Simulation summary

Q: What does r2SCAN meta-GGA give for a (10-10) slab of Au2 In6 Sn1 in P-3m1 (4.0 Å film)?
A: The electron work function is 3.99 eV.

Q: What does r2SCAN+SOC give for a (110) slab of Au2 Mg1 Sc1 in Fm-3m (9.3 Å film)?
A: The electron work function is 3.78 eV.

Task: estimate the DFT (PBEsol) result for the (100) surface of Nb2Te3 in C2/m (18.6 Å film).
Answer: electron work function 4.58 eV

Task: estimate the r2SCAN meta-GGA result for a (10-10) slab of In1 Pd3 in P63/mmc (9.8 Å film).
Answer: electron work function 4.69 eV

Q: What does r2SCAN+rVV10 give for the (10-10) surface of SrNiCu2 in R-3m (7.1 Å film)?
A: The electron work function is 3.61 eV.

Task: estimate the HSE06 hybrid DFT result for a film with its surfaces parallel to the (110) planes of Ca1 Mg1 Y2 (about 8 Å thick (on the ordered crystal's own axes), with Ba for the outermost Ca).
Answer: electron work function 2.62 eV

Q: What does DFT (PBEsol) give for the (11-20) surface of Mg3Pd in P63/mmc (4.6 Å film) (remark: doubtful)?
A: The electron work function is 3.45 eV.

Q: What does r2SCAN+D3(BJ) give for the (001) surface of TiVGe in I4/mmm (6.9 Å film)?
A: The electron work function is 3.51 eV.